Computed values

titanium-doped Hf₀.₂₅Zr₀.₇₅O₂ in the polar Pca2_1 phase, Ti on 6.25% of cation sites, zero stress, single Zr₂₃Hf₇Ti₂O₆₄ SQS, single domain, axis 1 ∥ long axis, axis 3 ∥ P (fluorite reference) / HSE06 (remark: not checked against measurements) / C11 284 GPa / C22 388 GPa / C33 385 GPa / C23 117 GPa / C13 68 GPa / C12 101 GPa
polar orthorhombic (Pca21) HfO₂ with Ba on 6.25% of the cation sites and Ta on 12.5% of the cation sites, zero stress, single Hf₂₆Ta₄Ba₂O₆₄ SQS, single domain, axis 1 ∥ long axis, axis 3 ∥ P (fluorite reference) / PBEsol (remark: not checked against measurements) / C11 322 GPa / C22 341 GPa / C33 331 GPa / C23 115 GPa / C13 98 GPa / C12 128 GPa
polar orthorhombic (Pca21) HfO₂ with Sc on 12.5% of the cation sites and W on 6.25% of the cation sites, zero stress, single Hf₂₆Sc₄W₂O₆₄ SQS, single domain, axis 1 ∥ long axis, axis 3 ∥ P (fluorite reference) / r2SCAN (remark: not checked against measurements) / C11 314 GPa / C22 381 GPa / C33 386 GPa / C23 119 GPa / C13 83 GPa / C12 113 GPa
polar orthorhombic (Pca21) HfO₂ with La on 6.25% of the cation sites and V on 6.25% of the cation sites, zero stress, single Hf₂₈La₂V₂O₆₄ SQS, single domain, axis 1 ∥ long axis, axis 3 ∥ P (fluorite reference) / PBEsol (remark: not checked against measurements) / C11 298 GPa / C22 347 GPa / C33 360 GPa / C23 125 GPa / C13 99 GPa / C12 116 GPa
Ga-doped polar orthorhombic ZrO₂ (Pca2₁) with Ga on 12.5% of cation sites and charge-compensating vacancies on 3.12% of O sites, film orientation (111), biaxial strain 0%, alloy model: one Zr₂₈Ga₄O₆₂ SQS, domain state: single, tensor axes: 1 = long axis, 3 = P direction from the fluorite reference / LDA (remark: not checked against measurements; the polar phase is strongly distorted) / C11 304 GPa / C22 371 GPa / C33 378 GPa / C23 132 GPa / C13 112 GPa / C12 142 GPa
polar orthorhombic (Pca21) Hf0.5Zr0.5O2 with Gd on 12.5% of the cation sites, Si on 6.25% of the cation sites and compensating vacancies on 3.12% of the O sites, stress-free, one quasi-random Hf13Zr13Gd4Si2O62 cell, single domain, axis 1 the long one and 3 along the polarization as counted from fluorite / LDA (remark: not checked against measurements; a more distorted form of the stress-free polar phase is lower) / C11 327 GPa / C22 367 GPa / C33 352 GPa / C23 127 GPa / C13 116 GPa / C12 137 GPa
polar orthorhombic (Pca21) HfO2 with Sr on 3.12% of the cation sites, compensating vacancies on 1.56% of the O sites and uncompensated vacancies on 3.12% of the O sites, stress-free, one quasi-random Hf31SrO61 cell, single domain, axis 1 the long one and 3 along the polarization as counted from fluorite / LDA (remark: not checked against measurements) / C11 390 GPa / C22 375 GPa / C33 363 GPa / C23 130 GPa / C13 130 GPa / C12 160 GPa
polar orthorhombic (Pca21) Hf₀.₅Zr₀.₅O₂ with Sr on 6.25% of the cation sites and W on 6.25% of the cation sites, zero stress, single Hf₁₄Zr₁₄Sr₂W₂O₆₄ SQS, single domain, axis 1 ∥ long axis, axis 3 ∥ P (fluorite reference) / HSE06 (remark: not checked against measurements) / C11 247 GPa / C22 361 GPa / C33 363 GPa / C23 115 GPa / C13 70 GPa / C12 92 GPa
polar orthorhombic (Pca21) HfO₂ with Si on 3.12% of the cation sites and Ce on 3.12% of the cation sites, zero stress, single Hf₃₀SiCeO₆₄ SQS, single domain, axis 1 ∥ long axis, axis 3 ∥ P (fluorite reference) / r2SCAN (remark: not checked against measurements) / C11 317 GPa / C22 390 GPa / C33 396 GPa / C23 132 GPa / C13 94 GPa / C12 118 GPa